Simulation summary

Magnesium at a substitutional site (Mg_Ge) in diamond-cubic germanium (space group Fd3̄m, No. 227) (at the measured lattice, charge -1, spin 1/2, about Cs symmetry, nucleus: Ge with 4 Ge at 2.45 Å, 3.89 Å from the atom with the most spin) was studied in r²SCAN on HSE06 geometries (remark: not fully relaxed; probably depends on the cell's size; sensitive to the k-mesh), where its net unpaired spin inside the atomic Voronoi polyhedron equals 0.025 electrons.

Zr on Zn's site in zinc-blende ZnS (space group F-43m) was studied in DD-RSH-CAM (remark: less sure for a partly filled d or f shell), where its E(+/2+) - E_VBM equals 2.12 eV, its E_CBM - E(+/2+) equals 1.98 eV, its E(0/+) - E_VBM equals 3.15 eV and its E_CBM - E(0/+) equals 0.94 eV.

Within PBEsol ΔSCF on r²SCAN+rVV10 geometries, a C atom (bonded to H, 2 C and Co; one of 2 alike) of intact adsorbed CoCp(CO)2 on clean Al(111) (at a coverage of 0.91/nm²) (remark: its lab check passed, but had no case like this; partly dissociated, with a bond stretched by over 18%) is found to have a C 1s core-level binding energy (CLBE, Fermi-level reference, aligned to one measured peak) of 284.35 eV.

The removal of one surface atom as PO(g) on initially bare InP(110), after adsorbing 8.2 O per nm² (1.47 nm² cell) was studied in HSE06//r²SCAN+rVV10 (remark: not checked against measurements; a rebuilt layer, which a real surface needn't reach; an upper bound), where its minimum removal energy over the sites sampled, any ligands coming from the surface equals 4.87 eV.